Calculated properties

With r2SCAN+rVV10, we obtain for Cl2 on amorphous HfO2 with fluorine at 6.7 per nm² (molecularly adsorbed at 0.84 per nm²) (remark: one small patch, and a learned potential made the glass; the surface is metastable, as it has a lower form) a shortest Cl-Hf bond length between adsorbate and surface of 3.07 Å and a largest Cl-Cl bond length change, adsorbed minus free molecule of 0.034 Å.